Calculated properties

Compound  Symmetry  Case  Theory  Result
Ni-Ru-Al compound NiRu3Al3  Cm, monoclinic  lattice parameters set to NiCu3Al3 values  rSCAN  electronic DOS in a window of about ±0.2 eV centered on the Fermi energy 0.641 states/eV per atom
Ta2WS6 (tantalum tungsten sulfide)  Cm, monoclinic  under biaxial strain of +1.5% in the (001) plane  PBE+D3(BJ)  electronic DOS in a window of about ±0.2 eV centered on the Fermi energy 0.541 states/eV per atom; E_strain 6.440 meV per atom; mean in-plane stress σ_∥ (positive = tensile) 3.902 GPa